Calculated properties

[DFT (PBEsol)] rhombohedral TiTaNb2Co8 intermetallic in R3m: E_form = -0.25 eV atom⁻¹
[revPBE] tetragonal TiPbO3: calculated min. direct gap = 2.901 eV
[DFT (LDA)] cubic perovskite NbNaO3: density = 4.537 g cm⁻³, average nearest-neighbor distance ⟨d_NN⟩ = 2.119 angstrom, a-axis length = 3.915 angstrom, avg. NN distance at the Nb site (6 neighbors) = 1.957 angstrom; vs expt.: a = 3.949 Å (cubic perovskite); NbNaO3 (orthorhombic, Pbcm): density = 4.55 g/cm³
[GW (G₀W₀@PBE)] cubic perovskite CaCsF3: calculated min. direct gap = 10.42 eV